DFT results

formula & symmetry & case & theory & remark & bulk modulus [GPa] & experimental value \\
\hline
BeCo2O3 & Imm2, No. 44 & - & MACE-MPA-0 (machine-learned potential) & not the ground state & 127 & - \\
InSbCl3I3 & P3 & - & PBE+D3(BJ) & - & 11 & - \\
MgCd2Zn2S5 & R3m, No. 160 & - & PET-OMat-S (machine-learned potential) & - & 58 & - \\
Be2Cr & Fd-3m, No. 227 & external pressure of 9 GPa & r2SCAN & - & 228 & - \\
Cu2InGaO5 & P63/mmc & - & SevenNet-l3i5 (machine-learned potential) & - & 141 & - \\
Al & - & - & EAM (force field) & - & 75 & bulk modulus 76 GPa (fcc, 298 K, from elastic constants) \\
HfSiC2 & P63mc, No. 186 & - & PET-OMAD-S (machine-learned potential) & - & 168 & - \\
wurtzite InN & P63mc & - & PBE & - & 121 & bulk modulus 125.5 GPa (wurtzite, X-ray diffraction) \\
KLaSn2O6 & P4/mmm, No. 123 & - & MACE-MPA-0 (machine-learned potential) & - & 148 & - \\
In3GaTe4 & Pm, No. 6 & - & PBE+D3(BJ) & - & 25 & - \\
Hf5SiN8 & F-43m, No. 216 & - & PBE & - & 224 & - \\
VFeCoNi & Pmmm, No. 47 & - & SevenNet-0 (machine-learned potential) & - & 155 & - \\